Calculated properties

At the r²SCAN level, HfZrCN (P-6m2) (2 + 2 superlattice) shows a volume of 12.3 Å³/atom.
According to PBEsol+DMFT, tetragonal Ta₂RhAuCo₂Cd₂ (P-4m2) (2 + 2 superlattice) has a calculated band gap of 0.00 eV.
According to PET-MAD-S 1.6 (machine-learned potential), rhombohedral Ta₃Ti₃Ge₂ (R32) (1 + 1 superlattice) has a volume of 16.3 Å³/atom.
At the sX-LDA level, a freestanding sheet of Pb₂Bi₂S₅ shows an ionization energy of 6.65 eV.
According to GGA-PBEsol, rhombohedral TiNi₂Al₂ (R3m) has a density of states within about 0.4 eV of the Fermi level of 0.778 states/eV per atom.
At the GGA-PBEsol level, orthorhombic Ti₃SnN (Cmcm) shows a transverse speed of sound in a polycrystal of 3.386 km/s and an elastic Debye temperature of 460.1 K.
At the AM05 level, monoclinic Fe₃CuSb₄Te₄ (Pm) (remark: not the ground state; doubtful: it includes the strain energy of another functional's geometry) shows an energy of formation of 0.27 eV/atom.
According to rSCAN, tetragonal MnCoNi₂ (P4/mmm) has a net moment of 1.62 μB/atom.